DFT results

SiO2/Si0.75Ge0.25(001) interface with the Si0.75Ge0.25 strained to Si, Si dangling bond (backed by two Si and one Ge, a model of the Pb1 centre) with As in place of the Si near the interface, 1.0 Å into the Si0.75Ge0.25 from interface 1
functional: r²SCAN
remark: one site in one model; shallow levels aren't counted
stable charge state q for EF anywhere in the Si0.75Ge0.25 band gap: 0.00 e